Compound, System, Method, Remark, E_ads for reactive adsorption from the gas phase (negative if exothermic) [eV]
"BCl3 adsorbed on fluorinated rutile GeO2(110), with 5.6 terminal F and 5.6 bridging F per nm²", "coverage 0.93 per nm², reacted: split into BFCl2 (with F from the surface, unbound) and Cl (on Ge), 1 B-Cl bond opened", rev-vdW-DF2//r2SCAN+rVV10, not checked against measurements; depends on the slab's thickness; other products may be lower, -0.73
"CF adsorbed on Si(100)-(2×1) with one OH and one H per dimer, all OH on the same side of the row", "coverage 0.85 per nm², reacted: its C on 2 Si, inserted into a surface bond, and in the surface 1 Si-Si bond opened", HSE06-D3//r2SCAN+rVV10, "not checked against measurements; the surface is metastable, as it has a lower form; other products may be lower", -3.51
O2 on α-cristobalite SiO2(101) with 4.9 OCH3/nm², "coverage 0.61 per nm², reacted: O2H (with H from the surface, on C)", rev-vdW-DF2//r2SCAN+rVV10, not checked against measurements; other products may be lower, -1.31
clean monoclinic HfO2(001) substrate after H2O2 adsorption, "coverage 0.95 per nm², reacted: split into O2H (on Hf) and H (on O), 1 O-H bond opened", ωB97M-V//r2SCAN+rVV10, "the surface is metastable, as it has a lower form; other products may be lower", -3.24
(CH3)3SiCl* on an otherwise adsorbate-free Ni(100) facet, "coverage 1.04 per nm², reacted: split into SiC3H9 (on Ni) and Cl (on Ni), 1 Si-Cl bond opened", rev-vdW-DF2, the same calculation in r2SCAN+rVV10 missed its lab check; other products may be lower, -1.61
"SiH2Cl2/α-Al2O3(0001), hydroxylated (terminal OH: 5.1 nm⁻², bridging OH: 5.1 nm⁻²)", "coverage 0.73 per nm², reacted: split into SiOH3Cl (with OH from the surface, unbound) and Cl (on Al), 1 Si-Cl bond opened", RPBE-D3//r2SCAN+rVV10, not checked against measurements; other products may be lower, -1.06
Si0.5Ge0.5(100)-(2×1) with Cl-capped dimers (one Cl per dimer atom) and adsorbed SiH2I2, "coverage 0.82 per nm², reacted: split into SiH2ClI (with Cl from the surface, unbound) and I (on Ge), 1 I-Si bond opened", rev-vdW-DF2//r2SCAN+rVV10, not checked against measurements; one random arrangement of the alloy; other products may be lower, -0.66
"SiH2Cl2 on the fluorinated (0001) surface of wurtzite ZnO, bridging F density 5.6 nm⁻²", "coverage 0.92 per nm², reacted: split into SiH2FCl (with F from the surface, unbound) and Cl (on Zn), 1 Si-Cl bond opened", rev-vdW-DF2//r2SCAN+rVV10, not checked against measurements; the slab has an unscreened polarization field; other products may be lower, -1.64
adsorbed MoCl5 on bare Ti(0001), "coverage 0.84 per nm², reacted: split into MoCl2 (on Ti) and 3 × Cl (on Ti), 3 Mo-Cl bonds opened", vdW-DF2, the same calculation in r2SCAN+rVV10 missed its lab check; other products may be lower, -10.41
"Ta(NMe2)5 adsorbed on Ge(100)-(2×1), with one OH and one H on each dimer, and every OH on the same side of the row", "coverage 0.78 per nm², reacted: split into TaC8H25N4O (with OH from the surface, unbound) and C2H6N (on Ge), 1 Ta-N bond opened", RPBE-D3//r2SCAN+rVV10, not checked against measurements; other products may be lower, -1.07
"HNMe2 adsorbed on zinc-blende ZnS(110), with one H2S for each top Zn, a third of them split into SH and H", "coverage 0.82 per nm², reacted: C2H8N (with H from the surface, unbound)", ωB97M-V//r2SCAN+rVV10, "not checked against measurements; the surface is metastable, as it has a lower form; other products may be lower", -1.22
hexafluoroacetylacetone (enol form) adsorbed on clean GaN(10-10), "coverage 1.01 per nm², reacted: split into C5HO2F6 (on Ga and N) and H (on N), 1 O-H bond opened", HSE06-D3//r2SCAN+rVV10, not checked against measurements; other products may be lower, -4.13
adsorbed MoO2Cl2 on bare Ru(10-10), "coverage 1.09 per nm², reacted: split into MoO2Cl (on Ru) and Cl (on Ru), 1 Mo-Cl bond opened", r2SCAN+rVV10, this method missed its lab check; other products may be lower, -5.09
Si2H6 adsorbate on the Ti-terminated face of bare TiN(111), "coverage 1.08 per nm², reacted: split into Si2H3 (on Ti) and 3 × H (on Ti), 3 Si-H bonds opened", RPBE, the same calculation in r2SCAN+rVV10 missed its lab check; the slab's magnetism is unchecked; other products may be lower, -5.98
WF6 on the bare TiC(100) surface, "coverage 0.82 per nm², reacted: split into WF5 (on C and Ti) and F (on Ti), 1 W-F bond opened", rev-vdW-DF2, the same calculation in r2SCAN+rVV10 missed its lab check; other products may be lower, -2.08
acetylacetone (enol) adsorbed on bare anatase TiO2(001), "coverage 0.78 per nm², reacted: split into C5H7O2 (on O and Ti) and H (on O), 1 O-H bond opened", r2SCAN+rVV10, "the real surface's reconstruction is left out; the surface is metastable, as it has a lower form; other products may be lower", -3.17
"acetylacetone (enol) adsorbed on AlN(10-10), with one NH2 on each top Al and one H on each top N", "coverage 1.08 per nm², reacted: split into C5H7O2 (unbound) and H (on N), 1 O-H bond opened", r2SCAN+rVV10, not checked against measurements; other products may be lower, -1.22
"Zr(NEtMe)4 adsorbed on hydroxylated rutile SnO2(110), with 4.7 terminal OH and 4.7 bridging OH per nm²", "coverage 0.58 per nm², reacted: ZrC12H33N4 (with H from the surface, on O)", rev-vdW-DF2//r2SCAN+rVV10, not checked against measurements; depends on the slab's thickness; other products may be lower, -1.93
acetylacetone (enol) adsorbed on bare 4H-SiC(11-20), "coverage 0.93 per nm², reacted: split into C5H7O2 (on C and Si) and H (on C), 1 O-H bond opened and 1 C-C bond formed", RPBE-D3//r2SCAN+rVV10, the same calculation in r2SCAN+rVV10 missed its lab check; other products may be lower, -4.45
adsorbed NF3 on bare Pd(111), "coverage 0.95 per nm², reacted: split into NF2 (on Pd) and F (on Pd), 1 F-N bond opened", r2SCAN+rVV10, this method missed its lab check; other products may be lower, -1.91
OH/β-Si3N4(10-10) adsorption system with site densities of 4.5 per nm² for NH2 and 4.5 per nm² for NH, "coverage 0.76 per nm², reacted: OH2 (with H from the surface, unbound)", r2SCAN+rVV10, not checked against measurements; other products may be lower, -1.46
"amorphous Ta2O5 bearing 4.7 OH per nm², with adsorbed CF2", "coverage 0.79 per nm², reacted: CHF2 (with H from the surface, on O)", HSE06-D3//r2SCAN+rVV10, "not checked against measurements; one small patch, and a learned potential made the glass; the surface is metastable, as it has a lower form; other products may be lower", -3.44
"acetic acid adsorbed on bare tetragonal W2N(001), of the β-Mo2N type", "coverage 0.68 per nm², reacted: split into C2H3O (on W) and OH (on W), 1 C-O bond opened", vdW-DF2, "the same calculation in r2SCAN+rVV10 missed its lab check; the surface is metastable, as it has a lower form; other products may be lower", -3.02
WF6 adsorbate on MgO(111) hydroxylated to 13.1 bridging OH per nm², "coverage 1.09 per nm², reacted: split into WOF5 (with O from the surface, unbound) and F (on Mg), 1 W-F bond opened", r2SCAN+rVV10, not checked against measurements; other products may be lower, -2.27